r²SCAN+rVV10 run on wurtzite AlN with Li on 16.7% of the cation sites and Ta on 16.7% of the cation sites, stress-free, one quasi-random Al32Li8Ta8N48 cell finished: c-axis longitudinal speed of sound under open-circuit conditions = 6.93 km/s